Calculated properties

## Heusler CrFe2Al
PBEsol results
remark: doubtful
net magnetization: 0.2 μB/atom
experiment: saturation moment per atom = 0.417 μB (L21, 4.2 K)

## RbFe2TaO6 in Imm2, No. 44
PBE+U results
net magnetization: 0.0 μB/atom

## hexagonal perovskite rubidium nickel chloride, +2% strain applied along the [0001] axis
PBE+U results
net magnetization: 0.4 μB/atom

## MnVAsP in P3m1, at 6 GPa
PBEsol results
net magnetization: 0.3 μB/atom

## PrFeS3 in Pm-3m, No. 221
PBEsol results
net magnetization: 0.9 μB/atom

## Cr2Ti2O7 in C2/m, No. 12
PBE+U results
net magnetization: 0.0 μB/atom

## Mn3GaN (manganese gallium nitride) in Pm-3m, No. 221
RPBE results
net magnetization: 0.7 μB/atom

## GdRuCo3B in P6/mmm, No. 191
PBE+U results
net magnetization: 0.9 μB/atom

## CsCl-type CoFe, +2% equibiaxial strain in (001)
PBE results
net magnetization: 2.3 μB/atom
experiment: unstrained CoFe (ordered CsCl type, Pm-3m): saturation moment per atom = 2.5 μB (298 K, atomically ordered, approximate value)

## TaFe4Ni5Al2 in P4/mmm, No. 123
PBE results
net magnetization: 0.7 μB/atom

## cubic perovskite RbMnF3 in Pm-3m, on the lattice of RbVF3
RPBE results
net magnetization: 0.0 μB/atom

## Mn2PtPd5 in P4/mmm, No. 123, -0.8% equibiaxial strain in (110)
PBEsol results
net magnetization: 1.1 μB/atom

## La2AlRuSe6 in P4/mmm, No. 123
PBEsol results
net magnetization: 0.1 μB/atom

## PtCo in R-3m, on the lattice of RuCo
optB86b-vdW results
net magnetization: 0.0 μB/atom
experiment: unstrained PtCo (tetragonal, P4/mmm): saturation moment per atom = 1.18 μB (low temperature)

## RbNa7Ni2O6 in C2/m
PBE+U results
net magnetization: 0.0 μB/atom

## Y6CoBr10 in P-1, No. 2, -1% strain applied along the [100] axis
PBEsol results
remark: doubtful: the cells may differ in a second way, such as a distortion that only some of them made, so their differences needn't come from the stated change
net magnetization: 0.0 μB/atom